Relaxed structures from a DFT study of N on O's site near the interface of Al2O3 on GaN(0001)

They can include metastable forms and reference structures, such as a clean host or a free molecule. Learned potentials proposed many of the starting structures, and made any amorphous part.

A periodic cell (Al104Ga150H8N151O157, charge -1), relaxed in HSE06:
570
Lattice="11.037 11.47 0 -11.92 11.47 0 -0.3313 -0.3754 23.6772" pbc="T T T"
N -0.521 4.779 0.023
N -3.623 5.498 0.042
N 0.794 10.089 0.04
N 0.351 21.554 0.042
N 2.535 4.009 0.058
N -3.173 13.927 0.125
N 8.295 13.924 0.107
N 2.083 15.475 0.085
N -0.962 16.254 0.134
N -4.052 16.969 0.055
N 0.342 1.683 0.182
N 4.757 6.272 0.194
N -4.517 8.553 0.155
N 6.966 8.553 0.162
N -7.575 9.358 0.199
N 3.905 9.368 0.194
N -5.378 11.641 0.242
N 6.098 11.641 0.241
N -0.104 13.157 0.202
N 4.304 17.735 0.178
N 1.688 7.067 0.252
N -1.433 7.832 0.292
N -2.323 10.887 0.287
N 9.156 10.885 0.287
N 1.242 18.531 0.264
N -1.872 19.3 0.298
Ga -0.994 3.026 0.722
Ga 1.209 5.235 0.747
Ga -8.931 10.634 0.736
Ga 2.543 10.627 0.744
Ga -6.757 12.96 0.672
Ga 4.719 12.953 0.675
Ga -9.754 13.672 0.676
Ga 1.717 13.664 0.707
Ga -4.567 15.209 0.678
Ga 6.915 15.207 0.667
Ga -7.611 15.937 0.744
Ga -1.879 5.982 0.755
Ga -4.921 6.749 0.772
Ga 3.479 7.572 0.823
Ga 0.343 8.353 0.828
Ga -5.81 9.829 0.828
Ga 5.67 9.827 0.83
Ga -0.513 11.334 0.8
Ga 7.863 12.204 0.849
Ga -1.442 14.479 0.779
Ga 3.87 15.939 0.756
Ga 0.784 16.714 0.808
Ga -2.341 17.473 0.81
Ga -5.358 18.22 0.782
Ga 3.039 19.043 0.827
Ga -0.098 19.829 0.838
Ga -0.952 22.813 0.792
Ga -2.792 9.078 0.881
Ga 8.688 9.083 0.889
Ga -3.619 12.2 0.855
N 2.115 2.205 2.661
N -0.974 2.977 2.695
N 4.307 4.493 2.715
N 1.224 5.264 2.714
N -1.861 6.011 2.726
N -4.948 6.789 2.733
N 6.535 6.79 2.743
N -8.937 10.626 2.707
N 2.541 10.625 2.711
N -0.523 11.376 2.743
N -6.732 12.914 2.67
N 4.744 12.914 2.668
N 1.672 13.674 2.679
N -1.415 14.445 2.73
N -4.52 15.202 2.684
N 6.954 15.2 2.672
N 3.865 15.962 2.72
N -0.965 22.848 2.737
N 3.437 7.566 2.761
N 0.355 8.333 2.766
N -2.755 9.091 2.806
N 8.726 9.093 2.813
N -5.829 9.856 2.767
N 5.649 9.857 2.768
N -3.629 12.163 2.783
N 7.849 12.164 2.778
N 0.788 16.736 2.751
N -2.303 17.488 2.761
N 2.996 19.034 2.764
N -0.086 19.804 2.775
Ga 0.355 1.706 3.341
Ga 2.544 3.981 3.342
Ga -3.629 5.5 3.345
Ga -8.489 12.412 3.336
Ga 2.992 12.407 3.344
Ga -6.281 14.689 3.329
Ga 5.202 14.688 3.331
Ga -0.533 4.749 3.367
Ga 4.763 6.274 3.355
Ga 1.67 7.037 3.38
Ga -1.419 7.796 3.374
Ga -4.521 8.569 3.403
Ga 6.959 8.571 3.408
Ga -7.61 9.362 3.371
Ga 3.869 9.359 3.372
Ga 0.796 10.111 3.4
Ga -2.298 10.882 3.397
Ga 9.183 10.888 3.396
Ga -5.412 11.658 3.368
Ga 6.069 11.658 3.367
Ga -0.086 13.167 3.362
Ga -3.192 13.956 3.372
Ga 8.294 13.96 3.356
Ga 2.109 15.448 3.364
Ga -0.976 16.222 3.392
Ga -4.076 16.97 3.364
Ga 4.324 17.745 3.36
Ga 1.232 18.517 3.398
Ga -1.859 19.276 3.394
Ga 0.356 21.589 3.4
N 0.349 1.696 5.308
N 2.538 3.985 5.31
N -0.534 4.749 5.329
N -3.626 5.518 5.303
N 4.76 6.291 5.313
N 1.664 7.04 5.334
N -1.415 7.805 5.331
N -4.511 8.588 5.347
N -7.612 9.359 5.325
N 3.868 9.357 5.325
N 0.786 10.105 5.346
N -2.291 10.88 5.346
N 9.188 10.883 5.346
N -5.401 11.652 5.319
N 6.078 11.654 5.318
N -8.496 12.408 5.301
N 2.984 12.407 5.305
N -0.092 13.163 5.321
N -3.177 13.94 5.33
N 8.303 13.942 5.319
N -6.276 14.696 5.295
N 5.203 14.696 5.294
N 2.099 15.454 5.324
N -0.975 16.22 5.346
N -4.068 16.988 5.317
N 4.319 17.761 5.314
N 1.224 18.514 5.347
N -1.855 19.279 5.345
N 0.344 21.579 5.347
N 6.969 8.59 5.352
Ga -4.068 3.74 5.943
Ga 4.312 4.5 5.92
Ga -4.944 6.794 5.946
Ga 6.531 6.796 5.949
Ga 3.431 7.566 5.947
Ga -6.735 12.919 5.945
Ga 4.746 12.919 5.947
Ga -4.513 15.208 5.949
Ga 3.875 15.971 5.926
Ga -0.085 -0.078 5.99
Ga 2.104 2.204 5.967
Ga -0.966 2.964 5.971
Ga 1.225 5.259 5.981
Ga -1.865 6.022 5.957
Ga -8.044 7.57 5.953
Ga 0.345 8.318 5.979
Ga -2.73 9.089 5.968
Ga 8.748 9.095 5.974
Ga -5.843 9.87 5.956
Ga 5.635 9.871 5.958
Ga -8.933 10.634 5.975
Ga 2.545 10.629 5.974
Ga -0.527 11.385 5.992
Ga -3.629 12.151 5.959
Ga 7.85 12.155 5.957
Ga 1.664 13.672 5.976
Ga -1.409 14.433 5.98
Ga 0.785 16.732 5.991
Ga -2.307 17.495 5.968
Ga -0.095 19.795 5.989
N 2.096 2.203 7.933
N -0.957 2.954 7.936
N -4.063 3.743 7.895
N 4.309 4.512 7.867
N -1.87 6.022 7.91
N -4.937 6.815 7.891
N 6.542 6.815 7.894
N -8.052 7.577 7.903
N 3.425 7.575 7.899
N 0.348 8.313 7.936
N -2.712 9.091 7.92
N -5.847 9.881 7.903
N 5.632 9.884 7.906
N -8.946 10.634 7.926
N 2.534 10.631 7.923
N -0.513 11.376 7.948
N -3.624 12.141 7.912
N 7.853 12.143 7.912
N -6.746 12.922 7.894
N 4.733 12.924 7.895
N 1.656 13.673 7.937
N -1.399 14.424 7.941
N -4.505 15.212 7.898
N 3.871 15.985 7.87
N -2.31 17.494 7.918
N -0.093 19.788 7.944
N -3.152 20.565 7.925
N 1.217 5.26 7.956
N -11.992 11.381 7.95
N 0.777 16.733 7.962
Ga -2.739 2.457 8.534
Ga 2.569 3.979 8.545
Ga -6.709 6.303 8.488
Ga 4.768 6.3 8.484
Ga -4.5 8.618 8.511
Ga 6.98 8.618 8.51
Ga -7.615 9.369 8.54
Ga 3.863 9.364 8.536
Ga -5.407 11.672 8.546
Ga -3.182 13.925 8.535
Ga -6.286 14.707 8.497
Ga 5.195 14.709 8.498
Ga 2.13 15.452 8.545
Ga 0.352 1.675 8.634
Ga -0.574 4.75 8.576
Ga -3.634 5.53 8.553
Ga 1.676 7.055 8.572
Ga -1.412 7.788 8.58
Ga -10.687 10.089 8.617
Ga 0.792 10.083 8.61
Ga -2.283 10.88 8.573
Ga 9.197 10.885 8.576
Ga 6.071 11.676 8.551
Ga -8.5 12.407 8.586
Ga 2.981 12.404 8.583
Ga -0.091 13.141 8.629
Ga -1.014 16.22 8.579
Ga -4.075 16.999 8.554
Ga 1.236 18.53 8.576
Ga -1.852 19.262 8.585
N -6.696 6.326 10.411
N 4.785 6.321 10.407
N -4.488 8.672 10.443
N 6.993 8.671 10.442
N -6.287 14.73 10.42
N 5.19 14.734 10.423
N -2.738 2.462 10.471
N 2.598 3.979 10.511
N -3.665 5.539 10.515
N -1.408 7.756 10.535
N -7.627 9.384 10.481
N 3.853 9.377 10.478
N -2.257 10.887 10.52
N 9.22 10.893 10.525
N -5.427 11.717 10.49
N 6.045 11.723 10.499
N -8.523 12.406 10.544
N 2.955 12.401 10.539
N -3.179 13.93 10.47
N 2.158 15.453 10.507
N -4.102 17.006 10.514
N -1.848 19.228 10.54
N 0.349 1.646 10.637
N -0.606 4.749 10.55
N 1.698 7.03 10.558
N -10.676 10.027 10.585
N 0.805 10.02 10.576
N -0.095 13.11 10.627
N -1.042 16.218 10.553
N 1.256 18.506 10.56
Ga -4.088 3.725 11.047
Ga 1.22 5.219 11.009
Ga -4.528 15.193 11.047
Ga 0.782 16.694 11.008
Ga -1.007 2.936 11.147
Ga 4.378 4.558 11.067
Ga -4.966 6.877 11.069
Ga 6.516 6.873 11.061
Ga -7.988 7.594 11.083
Ga 3.493 7.586 11.08
Ga -2.704 9.112 11.088
Ga 8.777 9.116 11.09
Ga -5.846 9.927 11.059
Ga 5.634 9.924 11.051
Ga -1.447 14.403 11.141
Ga 3.936 16.033 11.072
Ga 2.126 2.223 11.234
Ga -8.939 10.624 11.218
Ga 2.54 10.618 11.207
Ga -3.637 12.146 11.161
Ga 7.839 12.15 11.164
Ga -6.761 12.992 11.153
Ga 4.706 13.001 11.159
Ga 1.681 13.692 11.208
Ga -1.947 6.026 11.272
Ga 0.339 8.239 11.251
Ga -11.987 11.281 11.304
Ga -0.508 11.274 11.292
Ga -2.384 17.495 11.27
Ga -0.101 19.714 11.256
H -3.598 12.108 12.7
H 7.876 12.118 12.704
O 1.073 5.037 12.838
O -4.891 7.404 12.829
O 6.601 7.388 12.823
O 0.648 16.52 12.84
O -7.598 7.517 12.884
O 3.894 7.498 12.878
O -2.398 8.968 12.918
O -6.149 10.002 12.875
O 5.341 9.981 12.868
O -7.071 13.377 12.924
O 4.348 13.435 12.92
O -4.603 14.857 12.869
O 6.866 14.853 12.87
O -7.166 16.235 12.915
O 4.312 16.262 12.921
O -2.835 20.445 12.92
O 1.384 13.949 13.046
O 1.832 2.476 13.082
O -1.101 3.012 13.082
O -2.452 6.145 13.131
O -0.239 10.715 13.088
O 2.563 10.842 13.098
O -8.925 10.855 13.103
O -1.535 14.488 13.075
O -2.875 17.615 13.132
O -0.687 22.209 13.107
O 0.223 7.862 13.163
O -0.21 19.345 13.168
Al -3.335 7.684 13.665
Al -6.329 14.764 13.741
Al 5.147 14.79 13.74
Al -3.765 19.151 13.659
Al 0.481 3.606 13.808
Al -6.184 8.392 13.807
Al 5.309 8.366 13.798
Al 0.05 15.08 13.79
Al -2.774 2.908 13.891
Al 4.026 6.064 13.915
Al 0.822 6.385 13.943
Al -7.312 10.904 13.936
Al 4.175 10.863 13.926
Al -3.207 14.382 13.884
Al 3.577 17.557 13.92
Al 0.386 17.866 13.946
Al -0.905 9.215 14.066
Al -1.344 20.699 14.076
Al -10.353 11.174 14.332
Al 1.126 11.153 14.313
Al 2.371 13.889 14.538
Al -9.139 13.899 14.61
O 2.422 6.207 14.746
O -3.274 12.806 14.742
O -0.314 5.245 14.822
O 6.974 8.615 14.841
O 8.195 12.806 14.753
O -0.739 16.714 14.827
O 1.977 17.693 14.768
Al -2.161 5.745 14.917
O -4.511 8.628 14.853
Al -2.589 17.215 14.916
O 5.092 6.858 15.044
O -7.231 9.427 14.973
O 4.263 9.407 14.966
O -6.399 11.943 15.021
O 5.055 11.95 14.986
O -7.815 15.064 15.003
O 3.658 15.07 14.999
O -6.396 6.875 15.051
O -1.85 7.625 15.11
O -2.27 19.103 15.104
O 0.403 0.808 15.215
O -2.524 4.028 15.182
O 0.702 9.639 15.235
O -2.035 10.25 15.207
O 9.438 10.26 15.22
O -8.901 12.232 15.241
O 2.56 12.24 15.232
O -0.044 12.265 15.167
O -5.267 14.45 15.215
O 6.196 14.453 15.217
O -2.945 15.493 15.182
O 0.258 21.128 15.25
O 1.303 3.181 15.4
Al -1.791 11.977 15.368
Al 9.689 11.988 15.392
O 0.886 14.63 15.36
Al -4.902 12.644 15.585
Al 6.554 12.641 15.573
O -4.391 17.413 15.645
O -3.964 5.949 15.658
Al -3.507 9.635 15.941
Al 7.961 9.634 15.933
Al -4.983 7.331 16.124
Al 6.504 7.32 16.116
Al -4.034 4.229 16.292
Al -4.46 15.694 16.287
Al 2.411 6.493 16.499
O -4.211 11.095 16.546
O 7.211 11.075 16.521
Al -7.416 12.317 16.513
Al 4.027 12.316 16.485
Al 1.956 17.978 16.521
Al -0.18 5.066 16.627
Al 0.167 13.443 16.635
Al -0.617 16.526 16.632
Al 0.584 1.992 16.72
Al -7.422 9.164 16.663
Al 4.063 9.156 16.655
Al -7.575 15.437 16.74
Al 3.882 15.439 16.728
O 2.574 8.223 16.827
O -1.606 12.911 16.84
O -1.198 1.437 16.872
O 0.734 6.497 16.873
O -8.923 8.239 16.854
Al 0.965 9.098 16.888
O 0.289 17.948 16.914
Al 0.521 20.629 16.916
O -1.763 5.819 16.983
Al -1.87 7.599 17.045
O -2.202 17.299 16.961
Al -2.297 19.084 17.025
O -3.516 8.277 17.087
O 7.968 8.267 17.07
O -5.756 12.906 17.199
O 5.674 12.895 17.18
O -6.166 8.052 17.348
O 5.325 8.058 17.34
O -8.091 13.839 17.279
O 3.355 13.846 17.285
O 3.244 5.241 17.394
O -0.72 8.901 17.436
O 3.955 10.754 17.444
O -5.991 16.002 17.361
O 5.457 15.996 17.365
O 2.777 16.699 17.414
O -0.125 3.583 17.528
O -7.501 10.755 17.461
O -0.473 15.018 17.512
O -1.161 20.382 17.456
O -3.024 3.823 17.781
O -3.416 15.29 17.772
Al 6.661 11.806 18.045
Al -2.362 13.928 18.032
Al -1.973 2.466 18.052
Al -4.767 11.828 18.07
O 1.047 12.868 18.118
N 1.413 1.612 18.392
O -9.948 9.895 18.501
O 1.545 9.862 18.47
Al -2.41 5.323 18.737
O 7.991 12.625 18.735
Al -2.863 16.828 18.701
O -3.424 12.65 18.758
Al -8.744 13.763 18.936
O -1.767 7.216 19.005
Al 2.854 13.801 18.977
O -2.224 18.691 19.006
Al -6.418 7.683 19.068
Al 5.067 7.689 19.057
Al -1.204 9.304 19.123
Al -1.676 20.763 19.147
O -5.561 10.783 19.24
O 5.872 10.781 19.238
Al 1.079 11.455 19.206
Al -6.031 16.108 19.192
Al 5.441 16.113 19.193
Al 0.457 3.132 19.306
O 8.642 10.101 19.342
Al 4.062 10.651 19.349
O -0.639 11.026 19.312
Al -10.446 11.485 19.283
O 2.198 3.783 19.41
Al 2.937 5.375 19.397
O -6.839 6.015 19.422
O 4.657 6.026 19.415
O 1.665 6.674 19.444
O -7.743 8.817 19.418
O 3.732 8.815 19.414
O -2.794 10.115 19.373
Al -7.378 10.655 19.368
Al -0.14 14.94 19.387
O 1.683 15.154 19.351
O -1.215 16.433 19.448
Al 2.479 16.798 19.378
O -1.121 22.464 19.403
O -1.366 13.67 19.511
O 1.23 18.123 19.464
O -1.062 2.205 19.555
O -0.826 4.91 19.601
O 2.937 12.079 19.594
O -3.964 5.213 19.714
Al 1.926 8.46 19.655
Al -2.066 11.972 19.689
Al 9.358 11.962 19.68
O -8.45 12.069 19.652
O -7.084 14.751 19.676
O 4.355 14.751 19.673
O -4.385 16.672 19.711
Al 1.491 19.935 19.654
Al -0.197 6.644 19.828
Al -0.638 18.136 19.818
O -4.994 8.097 19.946
O 6.481 8.1 19.948
Al -4.365 9.682 19.874
Al 7.081 9.696 19.882
O 0.109 8.515 20.089
O -0.334 19.965 20.093
O 1.13 11.193 21.138
O -10.318 11.181 21.169
O 0.561 3.477 21.289
O 3.037 5.192 21.341
O -7.47 10.596 21.35
O 3.959 10.623 21.319
O 0.091 15.097 21.316
O 2.599 16.605 21.308
O -2.602 12.098 21.422
O 8.821 12.077 21.416
O 6.259 13.54 21.359
O -5.181 13.568 21.368
O -9.441 8.645 21.477
O 2.035 8.66 21.473
Al -6.683 14.418 21.511
O 5.352 16.238 21.545
O -2.561 3.844 21.578
O -0.655 6.345 21.576
O -4.235 9.751 21.642
O 7.222 9.753 21.648
Al -8.715 11.93 21.649
O -8.484 13.764 21.571
O 2.952 13.755 21.551
Al 4.786 14.415 21.561
O -2.957 15.329 21.597
O -6.114 16.259 21.558
O -1.145 17.782 21.561
Al -0.86 4.482 21.695
Al -3.885 5.125 21.658
O -3.453 6.917 21.731
Al 2.712 11.926 21.679
Al -4.323 16.598 21.658
O -3.905 18.388 21.735
O -1.907 20.721 21.745
Al 2.249 3.645 21.817
O -6.651 7.634 21.753
O 4.825 7.651 21.761
O -1.452 9.263 21.753
Al 0.469 9.591 21.764
Al 0.036 21.063 21.771
Al -4.847 8.063 21.893
Al 6.625 8.063 21.897
Al -3.573 13.606 21.916
Al 7.881 13.598 21.892
Al 1.788 15.115 21.871
Al -1.315 15.989 21.927
Al 4.482 5.904 22.014
Al -7.817 8.995 22.021
Al 3.657 9.008 22.015
Al 4.031 17.362 21.992
Al -1.838 7.518 22.143
Al -2.715 10.473 22.145
Al 8.751 10.466 22.146
Al -2.296 18.989 22.149
H 0.003 1.295 22.84
H 1.351 6.726 22.911
H -5.679 11.234 22.9
H 5.804 11.238 22.899
H -0.459 12.762 22.861
H 0.909 18.186 22.923
N -8.815 11.982 23.649
N 2.65 11.983 23.656
N -6.652 14.339 23.67
N 4.812 14.335 23.661
